Calculated properties

When the gas-phase reaction SnMe(NMe2)3 → SnMe(NMe2)2 + NMe2 is calculated with a collision-limit estimate on PBE0-D3(BJ) (remark: not checked against measurements), the log10 of the upper limit to the high-pressure-limit rate constant (s⁻¹) at 200 °C is -4.9, the log10 of the upper limit to the high-pressure-limit rate constant (s⁻¹) at 300 °C is -0.4 and the log10 of the upper limit to the high-pressure-limit rate constant (s⁻¹) at 400 °C is 2.7. We ran a collision-limit estimate on CCSD(T)//PBE0-D3(BJ) on the gas-phase reaction Hf(hmds)(OMe)3 → Hf(OMe)3 + hmds (hmds: bis(trimethylsilyl)amido) (remark: not checked against measurements) and found that its log10 of the upper limit to the high-pressure-limit rate constant (s⁻¹) at 200 °C is -30.4, its log10 of the upper limit to the high-pressure-limit rate constant (s⁻¹) at 300 °C is -21.2 and its log10 of the upper limit to the high-pressure-limit rate constant (s⁻¹) at 400 °C is -14.7. When the gas-phase reaction SnH3(SiH3) → SnH3 + SiH3 is calculated with a collision-limit estimate on ωB97M-V//PBE0-D3(BJ) (remark: not checked against measurements), the log10 of the upper limit to the high-pressure-limit rate constant (s⁻¹) at 200 °C is -13.0, the log10 of the upper limit to the high-pressure-limit rate constant (s⁻¹) at 300 °C is -7.7 and the log10 of the upper limit to the high-pressure-limit rate constant (s⁻¹) at 400 °C is -3.9. When the gas-phase reaction Al(SiCl3)Cl2 → AlCl2 + SiCl3 is calculated with a collision-limit estimate on r2SCAN-D4//PBE0-D3(BJ) (remark: not checked against measurements), the log10 of the upper limit to the high-pressure-limit rate constant (s⁻¹) at 200 °C is -10.8, the log10 of the upper limit to the high-pressure-limit rate constant (s⁻¹) at 300 °C is -5.7 and the log10 of the upper limit to the high-pressure-limit rate constant (s⁻¹) at 400 °C is -2.1. We ran a collision-limit estimate on ωB97M-V//PBE0-D3(BJ) on the gas-phase reaction SiCl2(PH3) → SiCl2 + PH3 (remark: not checked against measurements; at the collision or kT/h limit) and found that its log10 of the upper limit to the high-pressure-limit rate constant (s⁻¹) at 200 °C is 13.0, its log10 of the upper limit to the high-pressure-limit rate constant (s⁻¹) at 300 °C is 13.1 and its log10 of the upper limit to the high-pressure-limit rate constant (s⁻¹) at 400 °C is 13.1. When the gas-phase reaction Co(iPr-amd)2 → Co(iPr-amd) + iPr-amd (iPr-amd: N,N'-diisopropylacetamidinato) is calculated with a collision-limit estimate on ωB97M-V//PBE0-D3(BJ) (remark: not checked against measurements), the log10 of the upper limit to the high-pressure-limit rate constant (s⁻¹) at 200 °C is -25.0, the log10 of the upper limit to the high-pressure-limit rate constant (s⁻¹) at 300 °C is -16.9 and the log10 of the upper limit to the high-pressure-limit rate constant (s⁻¹) at 400 °C is -11.3. When the gas-phase reaction TaMeCl4 → TaMeCl3 + Cl is calculated with a collision-limit estimate on CCSD(T)//PBE0-D3(BJ) (remark: not checked against measurements), the log10 of the upper limit to the high-pressure-limit rate constant (s⁻¹) at 200 °C is -23.2, the log10 of the upper limit to the high-pressure-limit rate constant (s⁻¹) at 300 °C is -16.1 and the log10 of the upper limit to the high-pressure-limit rate constant (s⁻¹) at 400 °C is -11.1. When the gas-phase reaction Si(SiH3)Cl3 → SiCl3 + SiH3 is calculated with a collision-limit estimate on PBE0-D3(BJ) (remark: not checked against measurements), the log10 of the upper limit to the high-pressure-limit rate constant (s⁻¹) at 200 °C is -16.0, the log10 of the upper limit to the high-pressure-limit rate constant (s⁻¹) at 300 °C is -10.0 and the log10 of the upper limit to the high-pressure-limit rate constant (s⁻¹) at 400 °C is -5.8. When the gas-phase reaction Ge(iPr)Cl3 → GeCl3 + iPr is calculated with a collision-limit estimate on r2SCAN-D4//PBE0-D3(BJ) (remark: not checked against measurements), the log10 of the upper limit to the high-pressure-limit rate constant (s⁻¹) at 200 °C is -10.4, the log10 of the upper limit to the high-pressure-limit rate constant (s⁻¹) at 300 °C is -5.1 and the log10 of the upper limit to the high-pressure-limit rate constant (s⁻¹) at 400 °C is -1.3. We ran a collision-limit estimate on ωB97M-V//PBE0-D3(BJ) on the gas-phase reaction ZnMe(iPr) → ZnMe + iPr (remark: not checked against measurements) and found that its log10 of the upper limit to the high-pressure-limit rate constant (s⁻¹) at 200 °C is -9.9, its log10 of the upper limit to the high-pressure-limit rate constant (s⁻¹) at 300 °C is -4.9 and its log10 of the upper limit to the high-pressure-limit rate constant (s⁻¹) at 400 °C is -1.4. We ran a collision-limit estimate on PBE0-D3(BJ) on the gas-phase reaction [Ag(iPr-fmd)]2 → 2 Ag(iPr-fmd) (iPr-fmd: N,N'-diisopropylformamidinato) (remark: not checked against measurements) and found that its log10 of the upper limit to the high-pressure-limit rate constant (s⁻¹) at 200 °C is -18.1, its log10 of the upper limit to the high-pressure-limit rate constant (s⁻¹) at 300 °C is -11.3 and its log10 of the upper limit to the high-pressure-limit rate constant (s⁻¹) at 400 °C is -6.6. We ran a collision-limit estimate on r2SCAN-D4//PBE0-D3(BJ) on the gas-phase reaction GaPhCl2 → GaCl2 + Ph (remark: not checked against measurements) and found that its log10 of the upper limit to the high-pressure-limit rate constant (s⁻¹) at 200 °C is -16.9, its log10 of the upper limit to the high-pressure-limit rate constant (s⁻¹) at 300 °C is -10.5 and its log10 of the upper limit to the high-pressure-limit rate constant (s⁻¹) at 400 °C is -6.0. We ran a collision-limit estimate on r2SCAN-D4//PBE0-D3(BJ) on the gas-phase reaction SbPh3 → SbPh2 + Ph (remark: not checked against measurements) and found that its log10 of the upper limit to the high-pressure-limit rate constant (s⁻¹) at 200 °C is -8.4, its log10 of the upper limit to the high-pressure-limit rate constant (s⁻¹) at 300 °C is -3.4 and its log10 of the upper limit to the high-pressure-limit rate constant (s⁻¹) at 400 °C is 0.2. When the gas-phase reaction ScCp2(NHtBu) → ScCp2 + NHtBu is calculated with a collision-limit estimate on r2SCAN-D4//PBE0-D3(BJ) (remark: not checked against measurements), the log10 of the upper limit to the high-pressure-limit rate constant (s⁻¹) at 200 °C is -16.1, the log10 of the upper limit to the high-pressure-limit rate constant (s⁻¹) at 300 °C is -9.7 and the log10 of the upper limit to the high-pressure-limit rate constant (s⁻¹) at 400 °C is -5.2. When the gas-phase reaction AlMe2I → AlMeI + Me is calculated with a collision-limit estimate on ωB97M-V//PBE0-D3(BJ) (remark: not checked against measurements), the log10 of the upper limit to the high-pressure-limit rate constant (s⁻¹) at 200 °C is -20.6, the log10 of the upper limit to the high-pressure-limit rate constant (s⁻¹) at 300 °C is -13.9 and the log10 of the upper limit to the high-pressure-limit rate constant (s⁻¹) at 400 °C is -9.2. We ran a collision-limit estimate on ωB97M(2)//PBE0-D3(BJ) on the gas-phase reaction WCl(NH2)5 → W(NH2)5 + Cl (remark: not checked against measurements) and found that its log10 of the upper limit to the high-pressure-limit rate constant (s⁻¹) at 200 °C is -12.5, its log10 of the upper limit to the high-pressure-limit rate constant (s⁻¹) at 300 °C is -7.3 and its log10 of the upper limit to the high-pressure-limit rate constant (s⁻¹) at 400 °C is -3.5. When the gas-phase reaction HfCp(NEtMe)3 → HfCp(NEtMe)2 + NEtMe is calculated with a collision-limit estimate on PBE0-D3(BJ) (remark: not checked against measurements), the log10 of the upper limit to the high-pressure-limit rate constant (s⁻¹) at 200 °C is -18.6, the log10 of the upper limit to the high-pressure-limit rate constant (s⁻¹) at 300 °C is -11.8 and the log10 of the upper limit to the high-pressure-limit rate constant (s⁻¹) at 400 °C is -7.0. When the gas-phase reaction AlMe2Cl(NH3) → AlMe2Cl + NH3 is calculated with a collision-limit estimate on ωB97M-V//PBE0-D3(BJ) (remark: not checked against measurements), the log10 of the upper limit to the high-pressure-limit rate constant (s⁻¹) at 200 °C is 5.1, the log10 of the upper limit to the high-pressure-limit rate constant (s⁻¹) at 300 °C is 7.2 and the log10 of the upper limit to the high-pressure-limit rate constant (s⁻¹) at 400 °C is 8.6. We ran a collision-limit estimate on PBE0-D3(BJ) on the gas-phase reaction Be(NEtMe)2 → Be(NEtMe) + NEtMe (remark: not checked against measurements) and found that its log10 of the upper limit to the high-pressure-limit rate constant (s⁻¹) at 200 °C is -25.3, its log10 of the upper limit to the high-pressure-limit rate constant (s⁻¹) at 300 °C is -17.3 and its log10 of the upper limit to the high-pressure-limit rate constant (s⁻¹) at 400 °C is -11.8. When the gas-phase reaction RuCpMe(CO)2 → RuCpMe(CO) + CO is calculated with a collision-limit estimate on r2SCAN-D4//PBE0-D3(BJ) (remark: not checked against measurements), the log10 of the upper limit to the high-pressure-limit rate constant (s⁻¹) at 200 °C is -7.1, the log10 of the upper limit to the high-pressure-limit rate constant (s⁻¹) at 300 °C is -2.6 and the log10 of the upper limit to the high-pressure-limit rate constant (s⁻¹) at 400 °C is 0.5. When the gas-phase reaction SnCl3(NH2) → SnCl3 + NH2 is calculated with a collision-limit estimate on PBE0-D3(BJ) (remark: not checked against measurements), the log10 of the upper limit to the high-pressure-limit rate constant (s⁻¹) at 200 °C is -13.6, the log10 of the upper limit to the high-pressure-limit rate constant (s⁻¹) at 300 °C is -8.1 and the log10 of the upper limit to the high-pressure-limit rate constant (s⁻¹) at 400 °C is -4.3. We ran a collision-limit estimate on PBE0-D3(BJ) on the gas-phase reaction In(NEt2) → In + NEt2 (remark: not checked against measurements; spin-orbit coupling is treated only roughly) and found that its log10 of the upper limit to the high-pressure-limit rate constant (s⁻¹) at 200 °C is -9.0, its log10 of the upper limit to the high-pressure-limit rate constant (s⁻¹) at 300 °C is -4.5 and its log10 of the upper limit to the high-pressure-limit rate constant (s⁻¹) at 400 °C is -1.4. We ran a collision-limit estimate on CCSD(T)//PBE0-D3(BJ) on the gas-phase reaction ZnCl(acac) → ZnCl + acac (acac: acetylacetonato) (remark: not checked against measurements) and found that its log10 of the upper limit to the high-pressure-limit rate constant (s⁻¹) at 200 °C is -26.8, its log10 of the upper limit to the high-pressure-limit rate constant (s⁻¹) at 300 °C is -18.7 and its log10 of the upper limit to the high-pressure-limit rate constant (s⁻¹) at 400 °C is -13.0. We ran a collision-limit estimate on ωB97M(2)//PBE0-D3(BJ) on the gas-phase reaction S(OMe)2 → S(OMe) + OMe (remark: not checked against measurements) and found that its log10 of the upper limit to the high-pressure-limit rate constant (s⁻¹) at 200 °C is -10.7, its log10 of the upper limit to the high-pressure-limit rate constant (s⁻¹) at 300 °C is -5.5 and its log10 of the upper limit to the high-pressure-limit rate constant (s⁻¹) at 400 °C is -1.9.